Compound & Symmetry & Case & Functional & Result \\
\hline
rhombohedral PtS2 (platinum disulphide) & #166 & carriers: electrons & PBEsol, with HSE06's band energies & mobility of electrons along the most favourable axis, calculated with full matrix elements 160 cm²/(V s); basal-plane electron mobility 160 cm²/(V s); electron mobility μ_n parallel to c (tetragonal, trigonal or hexagonal symmetry) 120 cm²/(V s); n-type weighted mobility μ_n(m_d*/m_0)^(3/2) 410 cm²/(V s); electron momentum relaxation time 44 fs; absolute value of the Seebeck coefficient S at n = 10¹⁸ cm⁻³ (n-type, same model) 520 μV K⁻¹ \\
wurtzite GaN & P63mc & carriers: electrons & PBEsol, with HSE06's band energies & mobility of electrons along the most favourable axis, calculated with full matrix elements 1800 cm²/(V s); μ_e ⊥ c (tetragonal, trigonal or hexagonal) 1800 cm²/(V s); electron mobility μ_n parallel to c (tetragonal, trigonal or hexagonal symmetry) 1700 cm²/(V s); n-type weighted mobility μ_n(m_d*/m_0)^(3/2) 160 cm²/(V s); electron momentum relaxation time 210 fs; absolute value of the Seebeck coefficient S at n = 10¹⁸ cm⁻³ (n-type, same model) 260 μV K⁻¹ \\
tetragonal AlMg2CuSe4 & #82 & carriers: electrons & PBEsol, with HSE06's band energies & mobility of electrons along the most favourable axis, calculated with full matrix elements 570 cm²/(V s); μ_e ⊥ c (tetragonal, trigonal or hexagonal) 570 cm²/(V s); electron mobility along the c axis 560 cm²/(V s); n-type weighted mobility μ_n(m_d*/m_0)^(3/2) 46 cm²/(V s); electron momentum relaxation time 63 fs; absolute value of the Seebeck coefficient S at n = 10¹⁸ cm⁻³ (n-type, same model) 240 μV K⁻¹ \\
cubic AlAgCs2Cl6 & #225 & carriers: both & PBEsol, with HSE06's band energies & mobility of electrons along the most favourable axis, calculated with full matrix elements 37 cm²/(V s); n-type weighted mobility μ_n(m_d*/m_0)^(3/2) 7 cm²/(V s); electron momentum relaxation time 7 fs; absolute value of the Seebeck coefficient S at n = 10¹⁸ cm⁻³ (n-type, same model) 340 μV K⁻¹; acoustic phonon contribution to electron resistivity (to the nearest 5%) 0.00 %; n-type density-of-states effective mass from HSE06 bands 0.33 m_e \\
spinel Sc2CdS4 & - & carriers: electrons & PBEsol, with HSE06's band energies & mobility of electrons along the most favourable axis, calculated with full matrix elements 180 cm²/(V s); n-type weighted mobility μ_n(m_d*/m_0)^(3/2) 31 cm²/(V s); electron momentum relaxation time 34 fs; absolute value of the Seebeck coefficient S at n = 10¹⁸ cm⁻³ (n-type, same model) 290 μV K⁻¹; acoustic phonon contribution to electron resistivity (to the nearest 5%) 0.00 %; n-type density-of-states effective mass from HSE06 bands 0.30 m_e \\